First-principles data

Sr2RuNbO6 [#98] / r²SCAN / energy relative to the most stable decomposition products: 23 meV atom⁻¹ / Fermi-level density of states: 0.16 per eV per atom
Li2AuF6 [#136] / r²SCAN / energy relative to the most stable decomposition products: 44 meV atom⁻¹
Zn2MoSiN4 [#7] / r²SCAN / energy relative to the most stable decomposition products: 50 meV atom⁻¹
GdSc3O6 [P21/c] / r²SCAN / energy relative to the most stable decomposition products: 30 meV atom⁻¹
AlF3 [#160] / r²SCAN / energy relative to the most stable decomposition products: 245 meV atom⁻¹
Ti3Ta2N4 [#164] / r²SCAN / energy relative to the most stable decomposition products: 32 meV atom⁻¹ / Fermi-level density of states: 0.46 per eV per atom
CdZn2TeSe2 [Cc] / r²SCAN+rVV10 / energy relative to the most stable decomposition products: 33 meV atom⁻¹
Mg3V7Si5O20 [#12] / r²SCAN+U / energy relative to the most stable decomposition products: 22 meV atom⁻¹